Calculations on SrIn4 in C2/m with r2SCAN yield an imaginary part of the interband dielectric function at 3 eV of 15 and an imaginary part of the interband dielectric function at 5 eV of 2.7.